Calculated properties

With PET-OMAD-S (machine-learned potential), we obtain for Hf2RuCu (Fm-3m) a lowest Γ-point phonon frequency excluding acoustic modes (imaginary reported as negative) of 98.15 cm^-1. With r²SCAN, we obtain for L12 VPd<sub>3</sub> (+0.8% biaxial strain in the (111) plane) (remark: not the ground state) a lowest Γ-point phonon frequency excluding acoustic modes (imaginary reported as negative) of 127.4 cm^-1. Calculations on MgBeGeSiAs<sub>4</sub> (I-4) (on the lattice of MnBeGeSiAs4) with PBEsol yield a lowest Γ-point phonon frequency excluding acoustic modes (imaginary reported as negative) of 74.30 cm^-1. With PBEsol, we obtain for tetragonal KN<sub>3</sub> (I4/mcm) (-2% uniaxial strain along [100]) a lowest Γ-point phonon frequency excluding acoustic modes (imaginary reported as negative) of 94.48 cm^-1, a mean clamped-ion dielectric constant of 2.615 and a directionally averaged long-wavelength refractive index of 1.617. Measurements on unstrained KN3 (I4/mcm) find an electronic permittivity of 2.3. Calculations on BiAlO<sub>2</sub>S (P4mm) with r²SCAN yield a lowest Γ-point phonon frequency excluding acoustic modes (imaginary reported as negative) of 127.7 cm^-1. With r²SCAN, we obtain for K<sub>2</sub>NaTa<sub>3</sub>O<sub>9</sub> (P-3m1) (remark: doubtful: two programs disagree under PBEsol) a lowest Γ-point phonon frequency excluding acoustic modes (imaginary reported as negative) of -36.94 cm^-1. Calculations on AgAuS (P2<sub>1</sub>/m) (-1% biaxial strain in the (100) plane) with SevenNet-l3i5+D3(BJ) (machine-learned potential) yield a lowest Γ-point phonon frequency excluding acoustic modes (imaginary reported as negative) of 20.23 cm^-1. Calculations on fluorite-type PtSn2 (Fm-3m) (+2.4% biaxial strain in the (110) plane) with HSE06 yield a lowest Γ-point phonon frequency excluding acoustic modes (imaginary reported as negative) of 108.4 cm^-1. Calculations on ordered Si<sub>0.5</sub>Ge<sub>0.5</sub> (Imm2) (-1.6% biaxial strain in the (001) plane) with PBEsol yield a lowest Γ-point phonon frequency excluding acoustic modes (imaginary reported as negative) of 91.55 cm^-1. With PET-MAD-S 1.6 (machine-learned potential), we obtain for ZrCu<sub>2</sub>Hg (Fm-3m) a lowest Γ-point phonon frequency excluding acoustic modes (imaginary reported as negative) of 127.0 cm^-1. Calculations on Ta<sub>2</sub>NbSb (P4<sub>2</sub>/mmc) with PET-MAD-S 1.6 (machine-learned potential) yield a lowest Γ-point phonon frequency excluding acoustic modes (imaginary reported as negative) of 75.93 cm^-1. With r²SCAN, we obtain for Ga<sub>7</sub>N<sub>3</sub>Sb<sub>4</sub> (R3) a lowest Γ-point phonon frequency excluding acoustic modes (imaginary reported as negative) of 72.04 cm^-1. Calculations on KHfO<sub>3</sub> (C2/m) with HSEsol+SOC yield a lowest Γ-point phonon frequency excluding acoustic modes (imaginary reported as negative) of 96.12 cm^-1. With SevenNet-l3i5+D3(BJ) (machine-learned potential), we obtain for Sn<sub>3</sub>S<sub>2</sub>Se<sub>4</sub> (P3m1) a lowest Γ-point phonon frequency excluding acoustic modes (imaginary reported as negative) of 19.55 cm^-1. With PET-OMAD-S (machine-learned potential), we obtain for CdHg4SeTe4 (R3m) a lowest Γ-point phonon frequency excluding acoustic modes (imaginary reported as negative) of 13.78 cm^-1. Calculations on ThSiSe (I4/mmm) (+4.5% shear strain between [110] and [001]) with r²SCAN yield a lowest Γ-point phonon frequency excluding acoustic modes (imaginary reported as negative) of -200.8 cm^-1. With MACE-MPA-0+D3(BJ) (machine-learned potential), we obtain for Hf<sub>2</sub>ZrSSe<sub>5</sub> (Cm) (+2% biaxial strain in the (001) plane) a lowest Γ-point phonon frequency excluding acoustic modes (imaginary reported as negative) of 53.57 cm^-1. Calculations on Ga<sub>4</sub>Al<sub>2</sub>AsSb<sub>5</sub> (P3m1) with r²SCAN yield a lowest Γ-point phonon frequency excluding acoustic modes (imaginary reported as negative) of 32.06 cm^-1. With PBEsol, we obtain for CdHg2Zn3Te6 (Pmm2) a lowest Γ-point phonon frequency excluding acoustic modes (imaginary reported as negative) of 20.48 cm^-1, an average κ<sub>L</sub> at 300 K of 1.917 W/(m·K) and a κ<sub>l</sub>,avg (300 K, no isotope scattering) of 1.938 W/(m·K). With PBEsol+D3(BJ), we obtain for ordered Cs<sub>0.25</sub>Rb<sub>0.5</sub>K<sub>0.25</sub>H (P4/mmm) (-4.5% biaxial strain in the (001) plane) a lowest Γ-point phonon frequency excluding acoustic modes (imaginary reported as negative) of -33.25 cm^-1. With PET-MAD-S 1.6 (machine-learned potential), we obtain for ordered In<sub>0.5</sub>GaAl<sub>0.5</sub>NAs (Pm) (on the lattice of InGa2AlN2P2) a lowest Γ-point phonon frequency excluding acoustic modes (imaginary reported as negative) of 62.01 cm^-1. With optPBE-vdW, we obtain for NaPS (P2<sub>1</sub>/m) a lowest Γ-point phonon frequency excluding acoustic modes (imaginary reported as negative) of -65.93 cm^-1. With PBEsol, we obtain for CaMgZn<sub>2</sub>In (I-4m2) a lowest Γ-point phonon frequency excluding acoustic modes (imaginary reported as negative) of 89.61 cm^-1. Calculations on L12 CrPd3 (Pm-3m) with HSE06 (remark: not the ground state) yield a lowest Γ-point phonon frequency excluding acoustic modes (imaginary reported as negative) of 133.7 cm^-1. Calculations on ScInS<sub>2</sub> (R-3m) with PET-OMAD-S (machine-learned potential) yield a lowest Γ-point phonon frequency excluding acoustic modes (imaginary reported as negative) of 51.42 cm^-1. With PBEsol, we obtain for W<sub>2</sub>MoSiC<sub>4</sub> (P3m1) a lowest Γ-point phonon frequency excluding acoustic modes (imaginary reported as negative) of 35.21 cm^-1. Calculations on SrNiSi (P4/nmm) (-1% biaxial strain in the (001) plane) with PBEsol yield a lowest Γ-point phonon frequency excluding acoustic modes (imaginary reported as negative) of 87.65 cm^-1. With vdW-DF2, we obtain for MoN2F4 (P-1) (remark: doubtful: the result may have an error that comes from the set-up or the analysis) a lowest Γ-point phonon frequency excluding acoustic modes (imaginary reported as negative) of -854.4 cm^-1. With r²SCAN, we obtain for CdPt5P (P4/mmm) a lowest Γ-point phonon frequency excluding acoustic modes (imaginary reported as negative) of 58.36 cm^-1. With PET-OMAD-S (machine-learned potential), we obtain for MgSiO<sub>3</sub> (R32) a lowest Γ-point phonon frequency excluding acoustic modes (imaginary reported as negative) of 220.1 cm^-1, an average κ<sub>L</sub> at 300 K of 16.15 W/(m·K), a κ<sub>L</sub> perpendicular to c at 300 K of 13.90 W/(m·K), a κ<sub>L</sub> along the c axis at 300 K of 20.65 W/(m·K) and a κ<sub>l</sub>,avg (300 K, no isotope scattering) of 16.34 W/(m·K). As measured, MgSiO3 (enstatite, Pbca) has a thermal conductivity of 4.47 W/(m K) (293 K), a thermal conductivity of 4.5 W/(m K) (298 K, average of literature measurements, mostly 20-35 C) and a thermal conductivity of 4.34 W/(m K) (293 K). Calculations on MgWO<sub>4</sub> (P2<sub>1</sub>/c) with HSE06 yield a lowest Γ-point phonon frequency excluding acoustic modes (imaginary reported as negative) of 12.95 cm^-1. Calculations on Al4Pb (I4/m) with MACE-MPA-0 (machine-learned potential) yield a lowest Γ-point phonon frequency excluding acoustic modes (imaginary reported as negative) of 86.56 cm^-1.